Simulation summary

Within r2SCAN+U, Cs2RbTiF6 [P-1] is found to have a mean Ti spin magnetic moment including the spin polarization it induces of 1 μB.